| crystal | symmetry | theory | remark | GH [GPa] | isotropic Young's modulus in the Voigt–Reuss–Hill (VRH) scheme [GPa] | c11 [GPa] | c12 [GPa] | c13 [GPa] | c33 [GPa] |
|---|---|---|---|---|---|---|---|---|---|
| MgSnN2 | P3m1 | DFT (LDA) | doubtful | 55.29 | 144.0 | 208.3 | 94.98 | 71.26 | 203.2 |